First-principles data

- Pca2₁ HfO2, (111) film, ε_biax = +1%, homogeneous ferroelectric switching, layer-swapping path (polar to spacer, spacer to polar): r2SCAN+rVV10 transition-state cell volume normalised by the number of cation sites 35.18 Å³, computed E_gap (at the transition state) 5.4 eV
- wurtzite Al0.67Sc0.33N co-doped with Mg on 2.08% of cation sites and O on 2.08% of anion sites, zero stress, single Al31Sc16MgN47O SQS, lowest-energy unconstrained switching path found, 48 f.u. reversed: r2SCAN+rVV10 transition-state cell volume normalised by the number of cation sites 23.37 Å³, ratio of lattice constants c/a at the transition state 1.526, computed E_gap (at the transition state) 3.3 eV